DFT results

Task: estimate the r2SCAN+U result for Cd2MnPuO6 (R-3).
Answer: absolute local spin moment on Mn including SOC 2.86 μ_B, absolute local spin moment on Pu including SOC 3.26 μ_B and net μ<sub>spin</sub> (SOC) 6.84 μB per formula unit